Calculated properties

r²SCAN gives LaCu4Ag (space group F-43m) an unscreened Drude plasma frequency ħω_p of 3.47 eV, a lowest volume plasmon energy E<sub>p</sub> of 10.41 eV, a −ε<sub>1</sub>/ε<sub>2</sub> at 633 nm of 0.09, an α<sub>s</sub> (opaque sample) of 41 %, a daylight transmittance of a 10 nm film of 26 % and an average imaginary part of the interband relative permittivity (800–2500 nm) of 32.
r²SCAN predicts that intermetallic Mg<sub>4</sub>Ag<sub>2</sub>Au<sub>3</sub> (space group C2/m) has an unscreened Drude plasma frequency ħω_p of 7.57 eV, a lowest of the three principal unscreened plasma energies of 7.28 eV, a lowest volume plasmon energy E<sub>p</sub> of 7.57 eV, a −ε<sub>1</sub>/ε<sub>2</sub> at 633 nm of 1.3, an α<sub>s</sub> (opaque sample) of 18 % and a daylight transmittance of a 10 nm film of 29 %.
r²SCAN gives Th<sub>2</sub>Ge (thorium germanide) (space group I4/mcm) an unscreened Drude plasma frequency ħω_p of 3.91 eV, a lowest of the three principal unscreened plasma energies of 3.50 eV, a lowest volume plasmon energy E<sub>p</sub> of 14.15 eV, a −ε<sub>1</sub>/ε<sub>2</sub> at 633 nm of 0.24, an α<sub>s</sub> (opaque sample) of 35 % and a daylight transmittance of a 10 nm film of 16 %.
r²SCAN gives HfAs2 (space group P4/nmm) an unscreened Drude plasma frequency ħω_p of 5.37 eV, a lowest of the three principal unscreened plasma energies of 2.66 eV, a lowest volume plasmon energy E<sub>p</sub> of 19.73 eV, an α<sub>s</sub> (opaque sample) of 45 %, a daylight transmittance of a 10 nm film of 20 % and a bandwidth of hyperbolic dispersion of 0.21 eV.
r²SCAN predicts that Sc6Ag5Zn (space group Immm) has an unscreened Drude plasma frequency ħω_p of 4.50 eV, a lowest of the three principal unscreened plasma energies of 4.38 eV, a lowest volume plasmon energy E<sub>p</sub> of 11.37 eV, a −ε<sub>1</sub>/ε<sub>2</sub> at 633 nm of 0.23, an α<sub>s</sub> (opaque sample) of 43 % and a daylight transmittance of a 10 nm film of 48 %.
r²SCAN predicts that intermetallic Sr<sub>4</sub>Au<sub>2</sub>In<sub>5</sub> (space group P2/m) has an unscreened Drude plasma frequency ħω_p of 4.00 eV, a lowest of the three principal unscreened plasma energies of 3.17 eV, a lowest volume plasmon energy E<sub>p</sub> of 10.66 eV, a −ε<sub>1</sub>/ε<sub>2</sub> at 633 nm of 0.81, an α<sub>s</sub> (opaque sample) of 32 % and a daylight transmittance of a 10 nm film of 39 %.
r²SCAN predicts that intermetallic HfPtGa<sub>5</sub> (space group P4/mmm) has an unscreened Drude plasma frequency ħω_p of 5.76 eV, a lowest of the three principal unscreened plasma energies of 4.30 eV, a lowest volume plasmon energy E<sub>p</sub> of 14.58 eV, a −ε<sub>1</sub>/ε<sub>2</sub> at 633 nm of 0.20, an α<sub>s</sub> (opaque sample) of 34 % and a daylight transmittance of a 10 nm film of 21 %.
r²SCAN gives ScCo<sub>3</sub>Si<sub>7</sub> (scandium cobalt silicide) (space group R-3c) an unscreened Drude plasma frequency ħω_p of 1.94 eV, a lowest of the three principal unscreened plasma energies of 1.45 eV, a lowest volume plasmon energy E<sub>p</sub> of 20.13 eV, an α<sub>s</sub> (opaque sample) of 48 %, a daylight transmittance of a 10 nm film of 16 % and a bandwidth of hyperbolic dispersion of 0.00 eV.
r²SCAN predicts that intermetallic YAu<sub>2</sub>ZnAl<sub>2</sub> (space group P-3m1) has an unscreened Drude plasma frequency ħω_p of 5.97 eV, a lowest of the three principal unscreened plasma energies of 4.95 eV, a lowest volume plasmon energy E<sub>p</sub> of 14.05 eV, a −ε<sub>1</sub>/ε<sub>2</sub> at 633 nm of 0.49, an α<sub>s</sub> (opaque sample) of 36 % and a daylight transmittance of a 10 nm film of 30 %.
r²SCAN gives Ca5AgIn4 (space group P4/mmm) an unscreened Drude plasma frequency ħω_p of 5.71 eV, a lowest of the three principal unscreened plasma energies of 5.14 eV, a lowest volume plasmon energy E<sub>p</sub> of 10.57 eV, a −ε<sub>1</sub>/ε<sub>2</sub> at 633 nm of 0.91, an α<sub>s</sub> (opaque sample) of 31 % and a daylight transmittance of a 10 nm film of 42 %.
r²SCAN gives intermetallic Sr<sub>2</sub>NiGa<sub>2</sub> (space group C2/m) an unscreened Drude plasma frequency ħω_p of 3.02 eV, a lowest of the three principal unscreened plasma energies of 1.83 eV, a lowest volume plasmon energy E<sub>p</sub> of 11.43 eV, a −ε<sub>1</sub>/ε<sub>2</sub> at 633 nm of 0.45, an α<sub>s</sub> (opaque sample) of 41 % and a daylight transmittance of a 10 nm film of 38 %.
r2SCAN+rVV10 gives CaY<sub>2</sub>Te<sub>3</sub> (calcium yttrium telluride) (space group P-3m1) an unscreened Drude plasma frequency ħω_p of 3.24 eV, a lowest of the three principal unscreened plasma energies of 1.54 eV, a lowest volume plasmon energy E<sub>p</sub> of 1.88 eV, a spectral width of the transmission window above the plasmon of 0.00 eV, a −ε<sub>1</sub>/ε<sub>2</sub> at 633 nm of 0.26 and an α<sub>s</sub> (opaque sample) of 55 %.
r²SCAN predicts that intermetallic Ni<sub>3</sub>In<sub>4</sub> (space group C2/m) has an unscreened Drude plasma frequency ħω_p of 5.48 eV, a lowest of the three principal unscreened plasma energies of 4.74 eV, a lowest volume plasmon energy E<sub>p</sub> of 12.46 eV, a −ε<sub>1</sub>/ε<sub>2</sub> at 633 nm of 0.31, an α<sub>s</sub> (opaque sample) of 36 % and a daylight transmittance of a 10 nm film of 30 %.
r²SCAN gives La<sub>5</sub>PtGe<sub>2</sub> (lanthanum platinum germanide) (space group Pbam) an unscreened Drude plasma frequency ħω_p of 1.63 eV, a lowest of the three principal unscreened plasma energies of 1.08 eV, a lowest volume plasmon energy E<sub>p</sub> of 12.51 eV, a −ε<sub>1</sub>/ε<sub>2</sub> at 633 nm of 0.08, an α<sub>s</sub> (opaque sample) of 46 % and a daylight transmittance of a 10 nm film of 29 %.
r²SCAN predicts that RuZn3 (space group I4/mmm) has an unscreened Drude plasma frequency ħω_p of 4.83 eV, a lowest of the three principal unscreened plasma energies of 4.38 eV, a lowest volume plasmon energy E<sub>p</sub> of 15.55 eV, an α<sub>s</sub> (opaque sample) of 49 %, a daylight transmittance of a 10 nm film of 30 % and a bandwidth of hyperbolic dispersion of 0.00 eV.
r²SCAN gives CuPd<sub>2</sub>Te<sub>4</sub> (copper palladium telluride) (space group C2/m) an unscreened Drude plasma frequency ħω_p of 5.12 eV, a lowest of the three principal unscreened plasma energies of 4.84 eV, a lowest volume plasmon energy E<sub>p</sub> of 17.39 eV, a −ε<sub>1</sub>/ε<sub>2</sub> at 633 nm of 1.4, an α<sub>s</sub> (opaque sample) of 27 % and a daylight transmittance of a 10 nm film of 35 %.
r²SCAN predicts that intermetallic MgCuZn (space group Imma) has an unscreened Drude plasma frequency ħω_p of 6.55 eV, a lowest of the three principal unscreened plasma energies of 6.28 eV, a lowest volume plasmon energy E<sub>p</sub> of 12.24 eV, a −ε<sub>1</sub>/ε<sub>2</sub> at 633 nm of 0.99, an α<sub>s</sub> (opaque sample) of 26 % and a daylight transmittance of a 10 nm film of 24 %.
r²SCAN predicts that intermetallic TaNi<sub>2</sub>Pd (space group I4/mmm) has an unscreened Drude plasma frequency ħω_p of 4.46 eV, a lowest of the three principal unscreened plasma energies of 4.11 eV, a lowest volume plasmon energy E<sub>p</sub> of 15.27 eV, an interband absorption edge of 0.47 eV, an α<sub>s</sub> (opaque sample) of 45 % and a daylight transmittance of a 10 nm film of 14 %.
r²SCAN gives Au2TbSi2 (space group #139) an unscreened Drude plasma frequency ħω_p of 5.08 eV, a lowest volume plasmon energy E<sub>p</sub> of 15.40 eV, an interband absorption edge of 0.30 eV, an α<sub>s</sub> (opaque sample) of 45 %, a daylight transmittance of a 10 nm film of 25 % and a bandwidth of hyperbolic dispersion of 0.00 eV.
r²SCAN predicts that intermetallic SrMg<sub>4</sub>Au<sub>5</sub> (space group P4/mmm) has an unscreened Drude plasma frequency ħω_p of 6.94 eV, a lowest of the three principal unscreened plasma energies of 4.76 eV, a −ε<sub>1</sub>/ε<sub>2</sub> at 633 nm of 0.71, an α<sub>s</sub> (opaque sample) of 20 %, a daylight transmittance of a 10 nm film of 22 % and a bandwidth of hyperbolic dispersion of 0.00 eV.
r²SCAN predicts that intermetallic Sc<sub>4</sub>GaAl<sub>3</sub> (space group R-3m) has an unscreened Drude plasma frequency ħω_p of 3.66 eV, a lowest volume plasmon energy E<sub>p</sub> of 14.46 eV, a −ε<sub>1</sub>/ε<sub>2</sub> at 633 nm of 0.07, an α<sub>s</sub> (opaque sample) of 43 %, a daylight transmittance of a 10 nm film of 18 % and a bandwidth of hyperbolic dispersion of 0.00 eV.
r²SCAN predicts that intermetallic Sc<sub>3</sub>Ti (space group P6<sub>3</sub>/mmc) has an unscreened Drude plasma frequency ħω_p of 2.54 eV, a lowest of the three principal unscreened plasma energies of 2.01 eV, a lowest volume plasmon energy E<sub>p</sub> of 7.59 eV, a −ε<sub>1</sub>/ε<sub>2</sub> at 633 nm of 0.02, an α<sub>s</sub> (opaque sample) of 45 % and a daylight transmittance of a 10 nm film of 23 %.
r²SCAN predicts that ZrTiN<sub>2</sub> (zirconium titanium nitride) (space group R-3m) has an unscreened Drude plasma frequency ħω_p of 7.48 eV, a lowest of the three principal unscreened plasma energies of 7.39 eV, a lowest volume plasmon energy E<sub>p</sub> of 15.10 eV, a −ε<sub>1</sub>/ε<sub>2</sub> at 633 nm of 3.8, an α<sub>s</sub> (opaque sample) of 20 % and a daylight transmittance of a 10 nm film of 67 %.
r²SCAN predicts that La<sub>4</sub>N<sub>3</sub>F (space group Cmmm) has an unscreened Drude plasma frequency ħω_p of 4.27 eV, a lowest of the three principal unscreened plasma energies of 3.94 eV, a lowest volume plasmon energy E<sub>p</sub> of 1.87 eV, a spectral width of the transmission window above the plasmon of 0.07 eV, an α<sub>s</sub> (opaque sample) of 51 % and a daylight transmittance of a 10 nm film of 81 %.